Computed values

RbKMgSnTe4 (I222) by SevenNet-l3i5 (machine-learned potential) → volume 37 Å³/atom